Within PET-OMAD-S (machine-learned potential), B6LuZr2 (R-3m, #166) is found to have a ΔEf of -0.93 eV atom⁻¹.
Within WC, D022 Al3Nb is found to have a ΔEf of -0.43 eV atom⁻¹.
CHfN3Ti3 (P4mm, #99) was studied in GGA-PBEsol, where its ΔEf equals -1.67 eV atom⁻¹.
ordered InP0.5Sb0.5 (P-4m2, #115) was studied in DFT-LDA, where its ΔEf equals -0.11 eV atom⁻¹.
NbTaRuC (P-6m2) was studied in PET-MAD-S 1.6 (machine-learned potential), where its ΔEf equals -0.48 eV atom⁻¹.
Within optB88-vdW, LiNa2 (I4/mcm, #140) is found to have a ΔEf of 0.05 eV atom⁻¹.
YScInN3 (I4mm) was studied in PW91 (remark: doubtful: it includes the strain energy of another functional's geometry), where its ΔEf equals -1.34 eV atom⁻¹.
Within r2SCAN meta-GGA, ordered Nb0.5Ta0.5N (P-3m1, #164) is found to have a ΔEf of -1.10 eV atom⁻¹.
Within rev-vdW-DF2, ordered AlSe0.5S0.5 (R3m, #160) is found to have a ΔEf of -0.86 eV atom⁻¹.
N4NbV3 (P4/mmm, #123) was studied in r2SCAN+D3(BJ)-ATM, where its ΔEf equals -1.15 eV atom⁻¹.
CN2Nb2V (I4/mmm, #139) was studied in r2SCAN+D3(BJ)+SOC, where its ΔEf equals -1.01 eV atom⁻¹.
Within SCAN, epsilon-H2Hf (I4/mmm, #139) (remark: doubtful: it includes the strain energy of another functional's geometry) is found to have a ΔEf of -0.54 eV atom⁻¹. When it is measured, the formation enthalpy is -133 kJ/mol, or -0.459 eV/atom (298 K).
Within r2SCAN meta-GGA, MoN2Ti (P-6m2, #187) is found to have a ΔEf of -1.08 eV atom⁻¹.
Ba2BrN (R-3m, #166) was studied in SevenNet-l3i5 (machine-learned potential), where its ΔEf equals -1.27 eV atom⁻¹.
AsB2InP2 (P3m1, #156) was studied in GGA-PBEsol, where its ΔEf equals 0.12 eV atom⁻¹.
CGe3Si4 (P-43m, #215) was studied in r2SCAN meta-GGA, where its ΔEf equals 0.21 eV atom⁻¹.